First-principles data

| Compound | Space group | Theory | Incompressibility [GPa] |
|---|---|---|---|
| NbSiC2 | P-4m2 | DFT-PBE | 187 |